First-principles data

| Crystal | Space group | Theory | Remark | Energy of mixing from CrS2 and CrSe2 in the P63/mmc structure [meV/atom] |
|---|---|---|---|---|
| Cr<sub>4</sub>SeS<sub>7</sub> | Cm | DFT-HSE06 | doubtful: it includes the strain energy of another functional's geometry | 1.906 |